Computed values

an N dangling bond (backed by three Ga) with added H near the interface of Al2O3 on GaN(0001) (N-face GaN(000-1)/Al2O3, interface no. 2, 1.3 Å on the GaN side) was studied in DFT-HSE06 (remark: one site in one model; a lower structure may be missing; not checked against measurements), where its binding energy (positive if bound) relative to interstitial H 5.1 Å into the GaN (Fermi level at the VBM of GaN) equals 1.76 eV, its binding energy (positive if bound) relative to interstitial H 5.1 Å into the GaN (Fermi level at mid-gap of GaN) equals 3.11 eV and its binding energy (positive if bound) relative to interstitial H 5.1 Å into the GaN (Fermi level at the CBM of GaN) equals 2.42 eV.